crystal, symmetry, system, theory, calculated occupied-unoccupied gap [eV]
Ga2In3As2Sb3, #5, "Se_{As} (next to 4 In), on 1 of 6 sublattice sites", DFT-HSE06, 0.000